{"compound": "strontiofluorite (SrF2)", "system": "-1.2% biaxial strain parallel to (110)", "method": "DFT (PBEsol)", "strain energy per atom [meV/atom]": 2.256, "⟨σ_∥⟩ (tension positive) [GPa]": -1.580}
{"compound": "rhombohedral Cd2SSe", "space_group": "#160", "system": "+3% equibiaxial strain in (0001), other strain components zero", "method": "PBE+D3(BJ)", "strain energy per atom [meV/atom]": 17.11, "⟨σ_∥⟩ (tension positive) [GPa]": 3.227}
{"compound": "YSc4AlN6", "space_group": "P4mm", "system": "+2% biaxial strain in the (001) plane", "method": "DFT (PBEsol)", "strain energy per atom [meV/atom]": 10.24, "⟨σ_∥⟩ (tension positive) [GPa]": 7.244}
{"compound": "hexagonal ScTaSbP", "space_group": "#187", "system": "under uniaxial strain of -1.2% in the [1-100] direction", "method": "PET-OMat-S (machine-learned potential)", "strain energy per atom [meV/atom]": 0.626, "stress along the uniaxial loading direction (positive for tension) [GPa]": -0.838}
{"compound": "cubic WS3", "space_group": "#221", "system": "+2.4% biaxial strain parallel to (111)", "method": "DFT (PBEsol)", "remark": "doubtful", "strain energy per atom [meV/atom]": 9.396}
{"compound": "monoclinic BaNaP6", "space_group": "#8", "system": "+1.12% shear deformation between [001] and [010]", "method": "MACE-MPA-0 (machine-learned potential)", "strain energy per atom [meV/atom]": -0.005, "shearing stress (τ) [GPa]": -0.003}
{"compound": "trigonal GaAlAsSb", "space_group": "#156", "system": "under uniaxial strain of -0.8% in the [0001] direction", "method": "DFT (LDA)", "strain energy per atom [meV/atom]": 0.619, "stress along the uniaxial loading direction (positive for tension) [GPa]": -1.008}
{"compound": "rutile MgF2", "space_group": "P42/mnm", "system": "-3.6% biaxial strain in the (001) plane", "method": "DFT (PBEsol)", "strain energy per atom [meV/atom]": 17.23, "⟨σ_∥⟩ (tension positive) [GPa]": -7.287}
{"compound": "rhombohedral La3ScO6", "space_group": "#146", "system": "+1.6% biaxial strain parallel to (0001)", "method": "DFT (PBEsol)", "strain energy per atom [meV/atom]": 6.099, "⟨σ_∥⟩ (tension positive) [GPa]": 3.752}
{"compound": "tetragonal BaZn2Sn2", "space_group": "#129", "system": "-1% biaxial strain parallel to (001)", "method": "DFT (PBEsol)", "strain energy per atom [meV/atom]": 0.786, "⟨σ_∥⟩ (tension positive) [GPa]": -0.365}
{"compound": "tetragonal TiVCN", "space_group": "#123", "system": "under uniaxial strain of +2% in the [001] direction", "method": "DFT (PBEsol)", "remark": "doubtful", "strain energy per atom [meV/atom]": 7.404}
{"compound": "tetragonal AlBN2", "space_group": "#115", "system": "-3.6% equibiaxial strain in (001), other strain components zero", "method": "DFT (r2SCAN)", "strain energy per atom [meV/atom]": 45.29, "⟨σ_∥⟩ (tension positive) [GPa]": -26.35}
{"compound": "SiGe", "space_group": "Cm", "system": "-3% biaxial strain in the (010) plane", "method": "GFN1-xTB (tight binding)", "strain energy per atom [meV/atom]": 19.60, "⟨σ_∥⟩ (tension positive) [GPa]": -4.447}
{"compound": "hexagonal CuGaSe2", "space_group": "#194", "system": "-1.5% biaxial strain parallel to (0001)", "method": "DFT (PBEsol)", "strain energy per atom [meV/atom]": 3.318, "⟨σ_∥⟩ (tension positive) [GPa]": -1.546}
{"compound": "rhombohedral In3Ga2P2As3", "space_group": "#160", "system": "-0.5% biaxial strain parallel to (0001)", "method": "SevenNet-0 (machine-learned potential)", "strain energy per atom [meV/atom]": 0.395, "⟨σ_∥⟩ (tension positive) [GPa]": -0.490}
{"compound": "monoclinic Hf2CN", "space_group": "#12", "system": "-3% [100] uniaxial strain, lateral dimensions fixed", "method": "PET-OMat-S (machine-learned potential)", "strain energy per atom [meV/atom]": 15.97, "stress along the uniaxial loading direction (positive for tension) [GPa]": -14.47}
{"compound": "tetragonal YOCl", "space_group": "P4/nmm", "system": "+2.25% shear strain between [001] and [100]", "method": "DFT (LDA)", "strain energy per atom [meV/atom]": 0.894, "shearing stress (τ) [GPa]": 0.804}
{"compound": "tetragonal ZnO", "space_group": "#123", "system": "-1% biaxial strain parallel to (001)", "method": "DFT (LDA)", "strain energy per atom [meV/atom]": 5.171, "⟨σ_∥⟩ (tension positive) [GPa]": -6.388}
{"compound": "rhombohedral In6GaSb7", "space_group": "#160", "system": "-0.8% biaxial strain parallel to (0001)", "method": "PET-OMAD-S (machine-learned potential)", "strain energy per atom [meV/atom]": 1.092, "⟨σ_∥⟩ (tension positive) [GPa]": -0.646}
{"compound": "Ga3AlP2As2", "space_group": "Pmm2", "system": "+1% uniaxial strain along [001]", "method": "GFN1-xTB (tight binding)", "strain energy per atom [meV/atom]": 0.414, "stress along the uniaxial loading direction (positive for tension) [GPa]": 0.616}
{"compound": "TiMoSTe3", "space_group": "P3m1", "system": "-1.5% uniaxial strain along [0001]", "method": "DFT (LDA)", "strain energy per atom [meV/atom]": 0.848, "stress along the uniaxial loading direction (positive for tension) [GPa]": -0.748}
{"compound": "orthorhombic SnGeSe2", "space_group": "#31", "system": "-1.5% biaxial strain parallel to (010)", "method": "DFT (LDA)", "strain energy per atom [meV/atom]": 3.519, "⟨σ_∥⟩ (tension positive) [GPa]": -1.576}
{"compound": "WS2", "system": "sheet, +1% biaxial strain in its plane", "method": "PET-OMat-S+D3(BJ) (machine-learned potential)", "strain energy per atom [meV/atom]": 2.986, "average in-plane stress (tensile positive) [N/m]": 1.634}
{"compound": "trigonal MgZn3O4", "space_group": "#156", "system": "-1% biaxial strain parallel to (10-10)", "method": "SevenNet-0+D3(BJ) (machine-learned potential)", "strain energy per atom [meV/atom]": 1.268, "⟨σ_∥⟩ (tension positive) [GPa]": -1.676}